With DFT-r2SCAN, we obtain for substitutional zirconium on the gold site in NbAu₂ (P6/mmm, no. 191) (Zr doping level: 5.56%) a mean distance from the doped site to its 11 nearest neighbours of 2.884 Å and a change in volume per atom of 1.063 %.